| Formula | Case | Method | Remark | Harmonic frequency [1/cm] |
|---|---|---|---|---|
| SiO2(101) (α-cristobalite, 4.9 single silanols/nm²) | band of the torsion of OH bonded to Si (mixed with the bend of OH bonded to Al; the lower in wavenumber of 2 such; one mode per cell) at the reacting site after the step Al-O-H* + Hf(NMe2)4 → Al-O-Hf(NMe2)3* + HNMe2 (earlier: AlMe3 monomer binds at O-H and loses Me as CH4, then H2O replaces the grafted group's Me with OH, releasing CH4 (twice)), 1.6 nm² cell | r2SCAN+rVV10 | such values missed their lab check in r2SCAN+rVV10; the product may have lower forms | 936 |